DFT results

Task: estimate the LDA result for AuInSn (Ima2).
Answer: DOS within ~0.2 eV of E$_F$ 0.444 states/eV per atom

Task: estimate the vdW-DF3-opt1 result for LaHBrI (P6$_3$mc) (remark: without LO-TO splitting).
Answer: ω$_{max}$(Γ) 981 cm^-1

Q: What does PBEsol give for Hf$_4$AuGeC$_2$ (P$\bar{6}$m2)?
A: The lowest q = 0 optical phonon frequency ν$_{opt}$ (minus sign if imaginary) is 45.95 cm^-1, the 300 K lattice-scattering resistivity in the basal plane is 23.11 uOhm cm, the phonon-limited electrical resistivity ρ$_c$ at 300 K is 99.76 uOhm cm, the electron-phonon coupling strength λ is 0.374 and the electron mean free path (EMFP) at 300 K is 6.440 nm.

Task: estimate the r2SCAN result for MgScRhSn (F$\bar{4}$3m).
Answer: average volume per atom 19 A^3/atom

Q: What does PBEsol+D3(BJ) give for ordered CdS$_{0.5}$Se$_{0.5}$ (R3m)?
A: The theoretical min. direct gap is 0.711 eV.

Q: What does PBEsol give for In4GeSb2Se (I-42m)?
A: The average volume per atom is 32 A^3/atom.

Task: estimate the r2SCAN result for Ca$_3$PbS$_4$ (P4/mmm).
Answer: static k value 21

Q: What does SevenNet-0 (machine-learned potential) give for ScInSe$_2$O$_6$F$_2$ (Pm)?
A: The lowest q = 0 optical phonon frequency ν$_{opt}$ (minus sign if imaginary) is 54.98 cm^-1.

Task: estimate the r2SCAN+D3(BJ) result for Hf2Se4Br3Cl (P1).
Answer: average volume per atom 27 A^3/atom

Task: estimate the r2SCAN result for Ga$_3$AlN$_3$As (Cm).
Answer: theoretical band gap 0.0 eV

Q: What does PBEsol give for Ca2Ge3 (C2/m)?
A: The DOS within ~0.2 eV of E$_F$ is 0.562 states/eV per atom.

Q: What does HSE06 give for In$_2$TaAlB$_8$ (P6/mmm)?
A: The DOS within ~0.4 eV of E$_F$ is 0.227 states/eV per atom.